[HSE06-D3(BJ)//r²SCAN+rVV10] methylated amorphous SiO2 with 2.8 Si-CH3/nm² and 1.4 OH/nm² (model of SiOCH), reaction O-H* + HfCp2Cl2 → O-Hf(C5H5)2Cl* + HCl (HfCp2Cl2 = dichlorobis(cyclopentadienyl)hafnium), 1.45 nm² cell (remark: r2SCAN+rVV10 missed its lab check on barriers; one patch of a glass that a learned potential made; the slab may have a lower form): activation barrier relative to the adsorbed state = 0.69 eV, E_TS relative to the separated reactants = -0.36 eV